CoP3 [#204], (100)-oriented surface / PET-MAD / MLIP molecular adsorption energy of CH4 (MLIP-relaxed structures): -0.10 eV